the reaction CH2N* → CH2* + N* on Si-terminated PtSi(011) (axes b < a < c) was studied in harmonic transition-state theory on optB88-vdW//rev-vdW-DF2 (remark: the same calculation in rev-vdW-DF2 missed its lab check on barriers; the surface itself rearranges; a much lower path may exist), where its log10 of the forward rate constant in s⁻¹ (200 °C) equals -10.5, its log10 of the forward rate constant in s⁻¹ (300 °C) equals -6.5 and its log10 of the forward rate constant in s⁻¹ (400 °C) equals -3.7.

Within binary-encounter-Bethe (BEB) theory on Hartree-Fock orbitals with an ωB97M-V threshold, gaseous HfOI2 (name: diiodooxohafnium) (remark: not checked against measurements; Hartree-Fock's electronic state may differ from DFT's) is found to have a total electron-impact ionization cross section at 100 eV of 13.9 Å², a total electron-impact ionization cross section at 200 eV of 10.6 Å², a total electron-impact ionization cross section at 500 eV of 6.02 Å² and a total electron-impact ionization cross section at 1000 eV of 3.61 Å².

Within r²SCAN+rVV10//rev-vdW-DF2, SiH2Cl2 adsorbed on Ni/Si-terminated NiSi(111) precovered with 1.9 acac per nm² (1.54 nm² cell, acac: acetylacetonate) (remark: the same calculation in rev-vdW-DF2 missed its lab check on clean surfaces; the clean surface's cell may differ in width; it binds differently on the clean surface) is found to have a change in adsorption energy from the clean surface (positive if weaker) of -0.23 eV.

Within transition-state theory on rev-vdW-DF2//r²SCAN+rVV10, the reaction [C6H17N2Si]* + Ru(PhEt)(Et-chd) → [C6H17N2Si]Ru(PhEt)* + Et-chd (Ru(PhEt)(Et-chd) = (1-ethyl-1,4-cyclohexadiene)(ethylbenzene)ruthenium) at a full inhibitor layer of bis(dimethylamino)dimethylsilane (bound by SiMe2(NMe2)2 → SiC6H17N2* + ½ H2; 1.9 per nm²) on clean (0001) surface of ruthenium (lateral cell area 1.57 nm², under 10 Pa of gas) (remark: not checked against measurements; the separated products may be too high; with estimated vibrations) is found to have a Arrhenius activation energy of desorption of the gaseous product (250 °C) of 0.74 eV and a log10 of the rate constant of desorption of the gaseous product in s⁻¹ (250 °C) of 6.3.

P21/c ZrO2 with 6.25% of the cations replaced by Pb, charge-balanced by O vacancies at 3.12% site concentration (zero external stress, random alloy modelled by one Zr30Pb2O62 SQS) was studied in LDA (remark: not checked against measurements), where its mean optical permittivity equals 5.46.

Within r²SCAN+rVV10//rev-vdW-DF2, ZnI* dissociation to Zn* and I* on the Mo(110) surface (remark: this method puts whole depositions too far uphill; a bond is so stretched that an adsorbate may be little more than its pieces) is found to have a reaction energy (each species adsorbed separately) of -0.28 eV.

Within r²SCAN, an In atom (bonded to 6 O; 2.91 Å from the defect) at interstitial H (charge +1; as a hydroxyl; nearest metals In at 2.3 Å, Zn at 2.5 Å, In at 2.6 Å, In at 2.6 Å and In at 2.9 Å) in amorphous InZnO_x (In/Zn = 1/1) (remark: such values missed their lab check, which had only other elements; a learned potential made the glass) is found to have a quadrupole coupling C_Q of ¹¹⁵In of 192 MHz and a field-gradient asymmetry η of 0.10.

wurtzite AlN with Ca on 25% of the cation sites and Si on 25% of the cation sites (stress-free, one quasi-random Al24Ca12Si12N48 cell, single domain) was studied in GGA-PBEsol (remark: not checked against measurements), where its elastic constant C11 equals 255 GPa, its elastic constant C12 equals 119 GPa, its elastic constant C13 equals 106 GPa, its elastic constant C33 equals 249 GPa and its elastic constant C44 equals 80 GPa.

Within HSE06 ΔSCF on r²SCAN+rVV10 geometries, a surface Si atom (bonded to 3 O, and to Cl of the adsorbate; 1.5 Å below the adsorbate-free surface's top heavy atom) beside reacted Si(nPr)Cl3 (split into C3H7Cl2Si (on O) and Cl (on Si)) on surface of dried amorphous SiO2, with exposed Si atoms under strain and 1.4 free OH per square nanometre (adsorption density 0.69 nm⁻²) (remark: its lab check passed, but had no case like this; one small patch, and a learned potential made the glass; the surface is metastable, as it has a lower form; other products may be lower) is found to have a core-level Si 2p3/2 binding energy (from the vacuum level of the adsorbate-free surface, calibrated to one measured line) of 109.23 eV and a core-level Si 2p3/2 binding-energy shift (relative to the substrate's own line) of 0.38 eV.

Within HISS, Rh on the Ga site (Rh_Ga) in GaN (gallium nitride) (net spin moment: 0 μB for charge +2, 1 μB for charge +1) (remark: such values missed their lab check) is found to have a vertical emission energy if radiative (electron capture at charge +2) of 2.34 eV, a vertical photoionization energy (electron release from charge +1) of 3.72 eV, a vertical emission energy if radiative (hole capture at charge +1) of 0.34 eV and a vertical photoionization energy (hole release from charge +2) of 1.72 eV.

Within CCSD(T)//ωB97X-D3(BJ), the gas-phase abstraction PtCl2(CO)2 + CH3 → PtCl(CO)2 + CH3Cl (remark: the same calculation in ωB97M-V missed its lab check on transition metals' reaction enthalpies; strong spin-orbit coupling is left out) is found to have a reaction enthalpy at 298 K of -19.0 kJ/mol.

Within BEEF-vdW on rescaled rev-vdW-DF2 geometries, a single In dopant replacing a host atom 1.8 Å under the Ir(100) surface (remark: the same calculation in rev-vdW-DF2 missed its lab check on pure metals; the real surface reconstructs, unlike this one) is found to have a substitution energy (In taken from gaseous InH3 minus 3/2 H2, Ir returned to solid Ir) of -1.28 eV and a segregation energy (from the like site 3.8 Å deep, negative if this site is favored) of 0.10 eV.

Within a collision-limit estimate on ωB97M-V//PBE0-D3(BJ), the gas-phase reaction La(guan)3 → La(guan)2 + guan (guan: N,N'-diisopropyl-2-dimethylamidoguanidinato) (remark: not checked against measurements; the functionals disagree widely) is found to have a log10 of an upper bound on the high-pressure rate constant in s⁻¹ (200 °C) of -32.1, a log10 of an upper bound on the high-pressure rate constant in s⁻¹ (300 °C) of -22.5 and a log10 of an upper bound on the high-pressure rate constant in s⁻¹ (400 °C) of -15.8.

Within ωB97M-V//ωB97X-D3(BJ), the breakup of the free negative ion SnFI3⁻ into SnFI2 and I⁻ fragments (remark: not checked against measurements) is found to have a dissociation energy at 0 K of 2.06 eV.

Within PBE0-D3(BJ)/SMD//B3LYP-D4, the breaking of the Si-O bond in a cluster model of SiO2, Si(OH)2F-OSi(OH)3, on reaction with OH⁻ in the aqueous phase (6 additional explicit water molecules, 1 M etchant, associative mechanism) (remark: this method missed its lab check) is found to have a Gibbs energy barrier at 25 °C (largest rise from the reactants or any minimum reached first) of 49.5 kJ/mol and a log10 of the Eyring rate per bond in s⁻¹ (25 °C, 1 mol/L of etchant) of 4.1.

The reaction Sc-O + H2O → Sc-OH + H-O of one molecule with one Sc-O bond in vitreous Sc2O3 (single representative site, r(Sc–O) = 2.31 Å, 7 O on the attacked Sc, 4 Sc on the leaving O, angles to the bond 90°/100°/132°) was studied in r²SCAN+rVV10 (remark: not checked against measurements; a learned potential made the glass; other bonds change too; the search is unsure in glasses with a metal), where its energy of the molecule beside the bond before it reacts (relative to the free gas and the empty glass) equals 0.80 eV.